Computed values

180° DW on (31-40) in wurtzite-type CdS, an IDB* broken by a kink at every 3.5 cells, which steps forward by shifting these kinks along, with both directions across the polar axis strained by +3% | r²SCAN+rVV10 | lav(Cd), domain interior: 2.562 Å | average cadmium bond length at the domain wall: 2.567 Å | d_mean(Cd) at the domain-wall-motion transition state: 2.576 Å